DFT results

| Compound | Space group | Functional | DOS at E_F with SOC [per eV per atom] | Cohesive energy with SOC [eV per atom] |
|---|---|---|---|---|
| Sc2Pt3Zn2 intermetallic | C2/m | r²SCAN | 0.40 | 4.73 |
| WCoRu intermetallic | Ima2 | r²SCAN | 0.83 | 6.01 |
| Hf2CrAl3 intermetallic | P6_3/mmc | r²SCAN | 0.43 | 4.80 |
| Ta4W3Mn intermetallic | P4/mmm | r²SCAN | 0.49 | 7.09 |